We ran MS0 on neutral V(Br) in Mo3S3Br (R-3) (pure-element reservoirs, 28-atom supercell) (remark: doubtful: it includes the strain energy of another functional's geometry) and found that its ΔEf is 2.90 eV.